Simulation summary

crystal; space group; theory; result
VCuSi2; P4/nmm; r²SCAN; "partial DOS of V 3d states at E_F per eV and V atom 0.59; partial DOS of Cu 3d states at E_F per eV and Cu atom 0.022; partial DOS of Si 3p states at E_F per eV and Si atom 0.026"
Sr3Pd2O5; Immm; r²SCAN; "partial DOS of Sr 4d states at E_F per eV and Sr atom 0.003; partial DOS of Pd 4d states at E_F per eV and Pd atom 0.15; partial DOS of O 2p states at E_F per eV and O atom 0.050"
C15b Ni4MgPr; -; r²SCAN; "partial DOS of Pr 5d states at E_F per eV and Pr atom 0.24; partial DOS of Ni 3d states at E_F per eV and Ni atom 0.65"
Ti4GeC2Sb; P-6m2; r²SCAN; "partial DOS of Ti 3d states at E_F per eV and Ti atom 0.77; partial DOS of Ge 4s states at E_F per eV and Ge atom 0.019; partial DOS of Ge 4p states at E_F per eV and Ge atom 0.25; partial DOS of C 2p states at E_F per eV and C atom 0.057; partial DOS of Sb 5s states at E_F per eV and Sb atom 0.028; partial DOS of Sb 5p states at E_F per eV and Sb atom 0.37"
GaZnRh2Sr2; Ibam; r²SCAN; "partial DOS of Sr 4d states at E_F per eV and Sr atom 0.30; partial DOS of Rh 4d states at E_F per eV and Rh atom 0.29; partial DOS of Zn 3d states at E_F per eV and Zn atom 0.008; partial DOS of Ga 4s states at E_F per eV and Ga atom 0.084; partial DOS of Ga 4p states at E_F per eV and Ga atom 0.23"
V3O5F; P21; r2SCAN+U; "partial DOS of V 3d states at E_F per eV and V atom 0.078; partial DOS of O 2p states at E_F per eV and O atom 0.009; partial DOS of F 2p states at E_F per eV and F atom 0.003"
Au2IrTi2; Cmmm; r²SCAN; "partial DOS of Ti 3d states at E_F per eV and Ti atom 1.11; partial DOS of Ir 5d states at E_F per eV and Ir atom 0.24; partial DOS of Au 5d states at E_F per eV and Au atom 0.11"
ZnNi2FeC; P4/mmm; r²SCAN; "partial DOS of Fe 3d states at E_F per eV and Fe atom 0.30; partial DOS of Ni 3d states at E_F per eV and Ni atom 0.49; partial DOS of Zn 3d states at E_F per eV and Zn atom 0.004; partial DOS of C 2p states at E_F per eV and C atom 0.24"